DFT results

Li2Ba4SrGa2P4H2S2 [Imm2] by r2SCAN → crystallographic density D$_{x}$ 4.37 g/cm3, E$_{compound}$ − E$_{competing}$ phases 54 meV/atom, cohesion energy 3.73 eV/atom
trigonal CaGa$_{2}$Si$_{2}$As$_{2}$ [P-3m1] by r2SCAN+rVV10 → crystallographic density D$_{x}$ 4.19 g/cm3, E$_{compound}$ − E$_{competing}$ phases 12 meV/atom, cohesion energy 3.98 eV/atom